Crystal; System; Theory; WBI of the Si–Sb bond to the leaving group; Partial charge on the central Si from IAO population analysis [e]; Leaving Sb atom charge (IAO) [e]; WBI(Si–O, forming)
second transition state in the aqueous cleavage of the Si-Sb bond of SiF3-SbH2 (a cluster model of antimony-doped silicon) by HF; "3 further explicit waters, etchant at 1 mol/L, associative path; at this point: Si-O forms"; ωB97M-V/SMD//B3LYP-D4; 0.89; 1.66; 0.07; 0.10